Relaxed structures from a DFT study of the gas-phase protolysis ZrF4 + (CH3)3CNH2 → Zr((CH3)3CNH)F3 + HF

They can include metastable forms and fragments. Learned potentials proposed many of the starting structures.

A free molecule (4 C, 3 F, 10 H, 1 N and 1 Zr atoms, singlet), relaxed in ωB97X-D3(BJ):
19
pbc="F F F"
Zr 1.739 1.789 0.473
C -1.907 -0.079 0.074
H -2.312 -0.265 1.082
H -2.085 0.978 -0.177
H -2.466 -0.708 -0.638
C -0.406 -0.396 0.03
C 0.152 -0.088 -1.366
H 1.232 -0.312 -1.422
H -0.02 0.968 -1.641
H -0.341 -0.701 -2.135
C -0.16 -1.869 0.378
H -0.683 -2.536 -0.327
H -0.528 -2.093 1.393
H 0.916 -2.099 0.344
N 0.311 0.467 0.983
H 0 0.32 1.937
F 3.227 0.907 -0.365
F 1.048 3.114 -0.736
F 2.283 2.602 2.112

The reactants' complex (4 C, 4 F, 11 H, 1 N and 1 Zr atoms, singlet), relaxed in ωB97X-D3(BJ):
21
pbc="F F F"
Zr 2.106 1.671 0.518
F 0.857 2.893 -0.296
F 3.683 2.754 0.392
F 2.032 1.485 2.434
F 2.697 0.147 -0.496
C -0.5 0.126 -1.525
H -0.967 1.122 -1.562
H 0.553 0.222 -1.831
H -1.006 -0.519 -2.259
C -0.612 -0.484 -0.126
C -2.085 -0.696 0.247
H -2.648 0.25 0.188
H -2.56 -1.413 -0.44
H -2.18 -1.093 1.271
C 0.155 -1.804 -0.038
H -0.263 -2.531 -0.75
H 0.073 -2.24 0.972
H 1.219 -1.658 -0.274
N 0.009 0.472 0.846
H 0.061 0.032 1.763
H -0.624 1.263 0.963
